Simulation summary

DFT (r2SCAN) run on Al2 Fe3 Si3 (P-1) finished: elastic constant C45 = -9.8 GPa, elastic constant C46 = 13.0 GPa, elastic constant C56 = 0.0 GPa
r2SCAN + spin-orbit coupling run on C3H5N7O7 (Pc) finished: energy separation of the spin-split valence bands = 1 meV, energy separation of the spin-split conduction bands = 0.00 meV
DFT (r2SCAN) run on La1 Si8 Y9 (P21) finished: lanthanum 5d density of states at the Fermi energy per eV per lanthanum atom = 0.94, lanthanum 4f density of states at the Fermi energy per eV per lanthanum atom = 0.088, yttrium 4d density of states at the Fermi energy per eV per yttrium atom = 0.97, silicon 3p density of states at the Fermi energy per eV per silicon atom = 0.20
r2SCAN+rVV10 run on Ca1 Cl6 Hg1 K2 (R3) finished: m_e* = 0.80 m0
DFT (r2SCAN) run on Mg2 Pd8 Zr1 (C2/m) finished: Zr quadrupolar coupling magnitude = 3.85 MHz, max. NQR freq. (Zr) = 1.03 MHz
hybrid DFT (HSE06) run on C16H12O2S (P-1) finished: theoretical energy gap = 3.45 eV
DFT (r2SCAN) run on Hf6ZnGa (P4/mmm) (remark: metallic, and in good metals electrons carry most of the heat) finished: Pugh ratio (K/G) = 1.81, longitudinal wave speed c_L = 3.90 km s⁻¹, S-wave velocity V_S = 2.20 km s⁻¹, average acoustic velocity = 2.45 km s⁻¹, characteristic Debye temperature Θ = 270 K, κ_L,min = 0.63 W/mK
DFT (r2SCAN) run on Cu1 La3 Zn2 (Cmmm) finished: main component V_zz of the EFG tensor at Cu = -1.64 ×10²¹ V/m², EFG asymmetry parameter η at the Cu site = 0.58, Cu quadrupolar coupling magnitude = 8.74 MHz, max. NQR freq. (Cu) = 4.61 MHz, main component V_zz of the EFG tensor at Zn = 0.27 ×10²¹ V/m², EFG asymmetry parameter η at the Zn site = 0.80
r2SCAN+rVV10 run on Bi3Sb2Te2 (C2/m) finished: shortest Sb–Sb distance = 2.88 Å, nearest-neighbour bond length d(Bi–Sb) = 2.99 Å, nearest-neighbour bond length d(Bi–Te) = 3.06 Å
r2SCAN+rVV10 shifted to the HSE06 gap run on Lu2MgSe4 (Fd-3m) finished: refractive index extrapolated to infinite wavelength = 2.41, clamped-ion dielectric permittivity ε(∞) = 5.82, refractive index at 589 nm = 2.56, direct absorption onset at α = 1 μm⁻¹ = 3.21 eV, theoretical optical absorption onset relative to E_g = 0.95 eV, direct absorption onset at α = 10 μm⁻¹ = 3.68 eV
DFT (r2SCAN) run on Au1 Li1 Sn1 (P63/mmc) finished: nearest-neighbour bond length d(Au–Sn) = 2.72 Å, shortest Li–Li distance = 3.01 Å
DFT (r2SCAN) run on Bi1 Ca2 Pd4 Sn3 (P-4m2), 119Sn Mössbauer resonance finished: site-averaged isomer shift δ_IS (CaSnO3 or SnO2 reference) = 1.87 mm/s
r2SCAN+rVV10 run on C16H32O4 (P-1) finished: elastic constant C44 = 5.6 GPa, elastic constant C55 = 6.0 GPa, elastic constant C66 = 4.1 GPa, elastic constant C14 = -0.2 GPa, elastic constant C15 = 0.6 GPa, elastic constant C16 = -0.5 GPa
r2SCAN+rVV10 run on magnesium gallium selenide (R-3m) finished: electron effective mass for density of states calculations = 0.15 m0, CB effective density of states at 300 K = 1.4e+18 per cm³, gap to the next-higher conduction band = 0.71 eV, hole effective mass m_h* = 2.2 m0, hole density-of-states effective mass = 5.8 m0, N_v at 300 K = 3.5e+20 per cm³
DFT (r2SCAN) run on Hf2 N1 Ni1 Zn1 (P4/nmm) finished: resistivity–mean free path product along the worst axis = 135 ×10⁻¹⁶ Ω m²
r2SCAN+rVV10 run on Ag3 Br10 K4 (I4/mmm) finished: V/N = 30.8 Å³/atom